Simulation summary

| crystal | space group | case | functional | remark | ²⁹Si isotropic hyperfine coupling constant [MHz] | silicon-29 dipolar hyperfine coupling constant (A∥ − A_iso)/2 [MHz] |
|---|---|---|---|---|---|---|
| 3C-carborundum | F-43m, no. 216 | interstitial H complexed with P replacing Si, 3C polytype, charge +1, spin 1/2, about C3v symmetry, nucleus: Si with 4 C at 1.87 to 1.92 Å, 3.15 Å from the atom with the most spin, mean of 6 alike | DD-PBE0 on HSE06 geometries | this charge is never the stable one; the isotropic part lacks core polarization | -6.90 | -1.55 |
| elemental silicon-I | - | Se on a lattice site complexed with As on a lattice site, charge 0, spin 1/2, about C3v symmetry, nucleus: Si with 4 Si at 2.35 to 2.36 Å, 3.86 Å from the atom with the most spin, mean of 3 alike | DD-PBE0 on HSE06 geometries | probably depends on the cell's size; the isotropic part lacks core polarization | -14.6 | -0.69 |